First-principles data

gas-phase reaction HfCl2 → HfCl + Cl | a collision-limit estimate on ωB97M-V//PBE0-D3(BJ) (remark: not checked against measurements; spin-contaminated; spin-orbit coupling is treated only roughly) | log10 of the upper limit to the high-pressure-limit rate constant (s⁻¹) at 200 °C: -41.1 | log10 of the upper limit to the high-pressure-limit rate constant (s⁻¹) at 300 °C: -31.1 | log10 of the upper limit to the high-pressure-limit rate constant (s⁻¹) at 400 °C: -24.1
polar orthorhombic HfO2 whose cation sites are 3.12% La and 3.12% Al, with 1.56% of the O sites vacant to compensate, zero stress, one Hf30LaAlO63 SQS supercell, coherent switching path through the t-phase | r²SCAN+rVV10 (remark: the tetragonal structure is distorted) | saddle-point volume per cation site: 33.39 Å³ | computed band gap (at the transition state): 4.32 eV
bare RuAl(110), surface Ru atom (bonded to 6 Al and 4 Ru, and to Zn of the adsorbate; 0.1 Å above the adsorbate-free surface's top heavy atom; one of 2 alike) beside intact adsorbed ZnMe2, coverage 1.00 per nm² | r²SCAN ΔSCF on r²SCAN+rVV10 geometries (remark: its lab check passed, but had no case like this; its calibration, in a metal, may not carry over; at best metastable, as a reacted form is lower) | binding energy of the Ru 3d5/2 photoemission line (zero at the Fermi level, calibrated using one measured line): 278.79 eV
isolated slab with 5 metal-atom layers built from bulk ferroelectric Pca21 ZrO2 in the (111) orientation, polar axis along c, 4 HF adsorbed on each surface per 46 Å² cell | one-shot HSE06 on r²SCAN+rVV10 orbitals and geometries (remark: not checked against measurements; some molecules are loosely bound and turn easily; sensitive to the arrangement of H) | change in ionization potential relative to the bare film (from the bulk VBM, averaged over both surfaces): 0.27 eV
gas-phase reaction Ru(Me-amd)2(CO)2 → Ru(Me-amd)(CH3)(CO)2 + CH3NCNCH3, Me-amd: N,N'-dimethylacetamidinate | optB88-vdW//PBE0-D3(BJ) (remark: not checked against measurements) | enthalpy change for the reaction at 298 K: 193.8 kJ mol⁻¹
vapor-phase conversion of SiH2Cl2 and OH into SiHCl2 and H2O by an abstraction mechanism | PW6B95-D3(BJ) on a saddle from the learned potential OrbMol-v2 (remark: not checked against measurements; DFT didn't confirm this saddle) | relative electronic energy of the doublet TS (separated reactants = 0): -8.8 kJ mol⁻¹
gaseous SiF(NEtMe), name: (ethylmethylamido)fluorosilicon | ωB97M-V//ωB97X-D3(BJ) (remark: not checked against measurements) | adiabatic ionisation potential (AIP): 8.62 eV
gas-phase oxidative addition Mo(CH2CHCH2)Cp(CO) + H2 → MoH2(CH2CHCH2)Cp(CO) | transition-state theory with Eckart tunneling on ωB97M-V//ωB97X-D3(BJ) (remark: this method missed its lab check on rates; in ωB97M-V at 300 °C it's limited by collisions, so only an upper bound; overstated, as the saddle lies below the reactants; may be far slower at low pressure) | log10(k∞/k_coll) at 100 °C: 0.0 | log10(k∞/k_coll) at 200 °C: 0.0 | log10(k∞/k_coll) at 300 °C: 0.0 | log10(k∞/k_coll) at 400 °C: 0.0